| crystal | symmetry | method | remark | energy relative to the composition-weighted average of Ba2ZnBi2 and Ba2ZnSb2 in their Cmc21 forms [meV atom⁻¹] |
|---|---|---|---|---|
| Ba2ZnBiSb | Cmc21 | HSEsol | doubtful: it includes the strain energy of another functional's geometry | -0.343 |